PET-OMat-S (machine-learned potential) predicts that tetragonal SnNbHf [I4/mmm, #139] has a C44 of 28.25 GPa and a VRH Poisson's ratio of 0.379. GGA-PBEsol predicts that cubic InCuAgMg [F-43m, #216] has a C44 of 58.54 GPa and a VRH Poisson's ratio of 0.359. EAM (force field) gives tetragonal CuAg3 [P4/nmm, #129] a C44 of 52.03 GPa, a VRH Poisson's ratio of 0.368, a speed of sound (longitudinal, polycrystalline) of 3.942 km s⁻¹, a v_t (polycrystal) of 1.802 km s⁻¹ and a Θ_D (elastic) of 241.3 K. PET-MAD-S 1.6 (machine-learned potential) predicts that hexagonal SnCdS2 [P63mc, #186] has a C44 of 6.88 GPa, a VRH Poisson's ratio of 0.372, a speed of sound (longitudinal, polycrystalline) of 3.135 km s⁻¹, a v_t (polycrystal) of 1.417 km s⁻¹ and a Θ_D (elastic) of 159.5 K. MEAM (force field) gives tetragonal Cu3Ag2 [P4/mmm, #123] a C44 of 73.37 GPa, a VRH Poisson's ratio of 0.331, a speed of sound (longitudinal, polycrystalline) of 4.494 km s⁻¹, a v_t (polycrystal) of 2.259 km s⁻¹ and a Θ_D (elastic) of 314.5 K. PET-OMat-S (machine-learned potential) gives rhombohedral Cu2NiCo2 [R-3m, #166] a C44 of 59.02 GPa, a VRH Poisson's ratio of 0.317, a speed of sound (longitudinal, polycrystalline) of 5.492 km s⁻¹, a v_t (polycrystal) of 2.841 km s⁻¹ and a Θ_D (elastic) of 423.3 K. r2SCAN+D3(BJ) predicts that trigonal Al4SeS3Cl4 [P3m1, #156] has a C44 of 5.61 GPa, a ΔE_mix vs. P3m1 AlSCl and P3m1 AlSeCl of 2.198 meV per atom and a VRH Poisson's ratio of 0.265. MACE-MPA-0 (machine-learned potential) gives tetragonal Mn3V2Ta [P4/mmm, #123] a C44 of 64.55 GPa, a VRH Poisson's ratio of 0.345, a speed of sound (longitudinal, polycrystalline) of 6.122 km s⁻¹, a v_t (polycrystal) of 2.976 km s⁻¹ and a Θ_D (elastic) of 425.2 K. MACE-MPA-0 (machine-learned potential) gives tetragonal Nb3Ti4 [I4/mmm, #139] (remark: doubtful: it relaxed to a cell whose proportions differ from the given one's by over 8%) a C44 of 20.62 GPa, a VRH Poisson's ratio of 0.401, a speed of sound (longitudinal, polycrystalline) of 4.448 km s⁻¹, a v_t (polycrystal) of 1.811 km s⁻¹ and a Θ_D (elastic) of 234.4 K. SevenNet-l3i5 (machine-learned potential) predicts that tetragonal CoMn4Ti5 [P4/mmm, #123] has a C44 of 47.81 GPa, a VRH Poisson's ratio of 0.383, a speed of sound (longitudinal, polycrystalline) of 6.766 km s⁻¹, a v_t (polycrystal) of 2.950 km s⁻¹ and a Θ_D (elastic) of 420.4 K. PET-OMat-S (machine-learned potential) predicts that MgZn3C4N8 [R-3m] has a C44 of 10.82 GPa, a largest normal-mode wavenumber at the simulation cell's Brillouin-zone center of 2076 cm^-1, a ΔE_mix vs. R-3m MgCN2 and R-3m ZnCN2 of 0.219 meV per atom and a VRH Poisson's ratio of 0.359. SevenNet-0 (machine-learned potential) predicts that trigonal Cd6SSe5 [P31m, #157] has a C44 of 11.71 GPa, a VRH Poisson's ratio of 0.368, a speed of sound (longitudinal, polycrystalline) of 3.481 km s⁻¹, a v_t (polycrystal) of 1.589 km s⁻¹ and a Θ_D (elastic) of 172.9 K.